{"compound": "CaFe3CuAl8", "space_group": "I4/mmm", "system": "random alloy", "method": "r2SCAN", "ΔH_mix [meV/atom]": 7.2, "interaction parameter Ω [eV per shared site]": 0.124, "total spin moment per atom [μB per atom]": 0.43, "volumetric mass density [g/cc]": 4.19, "relative volume deviation from Vegard's law [%]": -0.3}
{"compound": "BN0.923As0.077", "space_group": "F-43m, cubic", "system": "substitutionally disordered alloy", "method": "r2SCAN", "ΔH_mix [meV/atom]": 247.2, "interaction parameter Ω [eV per shared site]": 6.962, "volumetric mass density [g/cc]": 3.82, "relative volume deviation from Vegard's law [%]": 1.1}
{"compound": "Sc2S1.1Se1.9", "space_group": "Fddd", "system": "random alloy", "method": "r2SCAN", "ΔH_mix [meV/atom]": 6.2, "interaction parameter Ω [eV per shared site]": 0.045, "volumetric mass density [g/cc]": 3.95, "relative volume deviation from Vegard's law [%]": 0.0}
{"compound": "PtSe0.229S1.771", "space_group": "P-3m1, trigonal", "system": "substitutionally disordered alloy", "method": "r2SCAN+rVV10", "ΔH_mix [meV/atom]": 3.2, "interaction parameter Ω [eV per shared site]": 0.047, "volumetric mass density [g/cc]": 7.85, "relative volume deviation from Vegard's law [%]": 0.4}
{"compound": "Cd0.375Zn0.625S", "space_group": "P63mc, hexagonal", "system": "substitutionally disordered alloy", "method": "r2SCAN+rVV10", "ΔH_mix [meV/atom]": 15.3, "interaction parameter Ω [eV per shared site]": 0.131, "volumetric mass density [g/cc]": 4.48, "relative volume deviation from Vegard's law [%]": -0.2}
{"compound": "LaTi0.5Cr1.5Al20", "space_group": "Fd-3m, cubic", "system": "substitutionally disordered alloy", "method": "r2SCAN", "ΔH_mix [meV/atom]": 3.4, "interaction parameter Ω [eV per shared site]": 0.211, "total spin moment per atom [μB per atom]": 0.10, "volumetric mass density [g/cc]": 3.40, "relative volume deviation from Vegard's law [%]": 0.0}
{"compound": "Sr6YMn0.5Sc0.5(BO3)6", "space_group": "P-1, triclinic", "system": "substitutionally disordered alloy", "method": "r2SCAN+U", "ΔH_mix [meV/atom]": 0.5, "interaction parameter Ω [eV per shared site]": 0.068, "total spin moment per atom [μB per atom]": 0.06, "volumetric mass density [g/cc]": 4.24, "relative volume deviation from Vegard's law [%]": 0.0}
{"compound": "IrAl0.733Sc0.267", "space_group": "Pm-3m, cubic", "system": "substitutionally disordered alloy", "method": "r2SCAN", "ΔH_mix [meV/atom]": 7.6, "interaction parameter Ω [eV per shared site]": 0.078, "volumetric mass density [g/cc]": 13.09, "relative volume deviation from Vegard's law [%]": 0.0}
{"compound": "Hf0.367Ti0.633S3", "space_group": "P21/m, monoclinic", "system": "substitutionally disordered alloy", "method": "r2SCAN+rVV10", "ΔH_mix [meV/atom]": 6.4, "interaction parameter Ω [eV per shared site]": 0.111, "volumetric mass density [g/cc]": 4.12, "relative volume deviation from Vegard's law [%]": 0.5}
{"compound": "Cu0.35Ag0.65InTe2", "space_group": "I-42d, tetragonal", "system": "substitutionally disordered alloy", "method": "r2SCAN+rVV10", "ΔH_mix [meV/atom]": 3.6, "interaction parameter Ω [eV per shared site]": 0.064, "volumetric mass density [g/cc]": 5.98, "relative volume deviation from Vegard's law [%]": -0.1}
{"compound": "ZnGaRhO4", "space_group": "Fd-3m, cubic", "system": "substitutionally disordered alloy", "method": "r2SCAN", "ΔH_mix [meV/atom]": -10.4, "interaction parameter Ω [eV per shared site]": -0.145, "volumetric mass density [g/cc]": 6.71, "relative volume deviation from Vegard's law [%]": 0.0}
{"compound": "Pt0.952Mo0.048S2", "space_group": "P-3m1, trigonal", "system": "substitutionally disordered alloy", "method": "r2SCAN+rVV10", "ΔH_mix [meV/atom]": 16.5, "interaction parameter Ω [eV per shared site]": 1.089, "total spin moment per atom [μB per atom]": 0.03, "volumetric mass density [g/cc]": 7.48, "relative volume deviation from Vegard's law [%]": 1.0}
{"compound": "Hf3GeSi", "space_group": "P4/mbm, tetragonal", "system": "substitutionally disordered alloy", "method": "r2SCAN", "ΔH_mix [meV/atom]": 1.8, "interaction parameter Ω [eV per shared site]": 0.018, "volumetric mass density [g/cc]": 11.52, "relative volume deviation from Vegard's law [%]": 0.0}
{"compound": "SrMo0.75Ge0.25O3", "space_group": "P4/mmm, tetragonal", "system": "substitutionally disordered alloy", "method": "r2SCAN+U", "ΔH_mix [meV/atom]": -14.5, "interaction parameter Ω [eV per shared site]": -0.386, "total spin moment per atom [μB per atom]": 0.00, "volumetric mass density [g/cc]": 6.03, "relative volume deviation from Vegard's law [%]": 0.2}
{"compound": "ZrGe0.75Si0.25O4", "space_group": "I41/a", "system": "random alloy", "method": "r2SCAN", "ΔH_mix [meV/atom]": 3.0, "interaction parameter Ω [eV per shared site]": 0.096, "volumetric mass density [g/cc]": 5.81, "relative volume deviation from Vegard's law [%]": 0.0}
{"compound": "Cd0.625Sn0.375Se", "space_group": "P63mc, hexagonal", "system": "substitutionally disordered alloy", "method": "r2SCAN+rVV10", "remark": "The cell didn't keep the structure that is given, since its atoms moved up to 2.0 Å from their sites and it was strained by 6%, so its values are those of a distorted form", "ΔH_mix [meV/atom]": 20.0, "interaction parameter Ω [eV per shared site]": 0.171, "volumetric mass density [g/cc]": 5.56, "relative volume deviation from Vegard's law [%]": -4.4}